[PET-MAD-S 1.6 (machine-learned potential)] P2SSbSc4 [Cmmm]: atomic volume = 20 Å3/atom
[mBEEF] B20 nickel monosilicide [P2_13], Be_Si, 1 in 16 (remark: doubtful: it includes the strain energy of another functional's geometry): ΔE_sub = -1.3 eV
[PET-MAD-S 1.6 (machine-learned potential)] C3Lu4NY4 [C2/m]: atomic volume = 22 Å3/atom
[HSE06] (010)-oriented BaI2O6 surface [C2/c], 7.9 Å film: theoretical energy band gap = 5.0 eV